First-principles data

| crystal | system | functional | breaking C-Si bond distance at the TS [Å] | abs(ν_imag) at the TS, rigid slab [1/cm] | net Bader charge of the adsorbate at the transition state [e] | ZPE(TS) − ZPE(reactant state) [eV] |
|---|---|---|---|---|---|---|
| reaction SiH2C(CH3)(NCH3)2* → Me-amd* + SiH2* on Ni/Si-terminated NiSi(010) (axes b < a < c) | Me-amd: N,N'-dimethylacetamidinate | rev-vdW-DF2 | 2.50 | 226 | -1.14 | -0.02 |
| the reaction SiH3CH3* → CH3* + SiH3* on Co/Si-terminated CoSi(100) precovered with 4.3 PF3 per nm² | 1.17 nm² cell | rev-vdW-DF2 | 2.35 | 103 | -0.10 | -0.05 |